SrSi(AsO4)2 (C2/m) by r2SCAN meta-GGA => electron effective mass along [010] 0.41 m_e, effective mass of electrons at an angle of 12° to [101] 0.51 m_e, effective mass of electrons at an angle of 17° to [10−1] 0.55 m_e
NaTaSeS (P63mc) by r2SCAN meta-GGA => ab-plane effective electron mass 0.71 m_e, electron m* (∥ c) 0.37 m_e
SrNbSbO6 (P-31c) by r2SCAN meta-GGA => ab-plane effective electron mass 0.67 m_e, electron m* (∥ c) 18 m_e
Ag3P2O7 (Imma) by r2SCAN meta-GGA => electron effective mass along a 1.4 m_e, electron effective mass along [010] 1.4 m_e, electron m* (∥ c) 4.8 m_e
CsPtCuH6 (P312) by r2SCAN meta-GGA => ab-plane effective electron mass 0.52 m_e, electron m* (∥ c) 3.1 m_e
BaGd2NiO5 (Immm) by r2SCAN+U => electron m* (∥ c) 0.61 m_e, electron effective mass along [010] 1.0 m_e, electron effective mass along a 1.2 m_e
Cs4Pu3O10 (Amm2) by r2SCAN meta-GGA => electron effective mass along [010] 3.0 m_e, electron effective mass along a 21 m_e
La9In5S21 (R3) by r2SCAN meta-GGA => ab-plane effective electron mass 12 m_e, electron m* (∥ c) 1.1 m_e